Calculated properties

* Fe on In's site near the interface of amorphous HfO2 on amorphous In3GaZn2O8, 0.7 Å into the amorphous In3GaZn2O8 from interface 2, at a site bonded to 6 O: hybrid DFT (HSE06) (remark: one site in one model; this method missed its lab check) 57Fe isotropic hyperfine interaction at the main spin-bearing atom, charge state +1 -18.2 MHz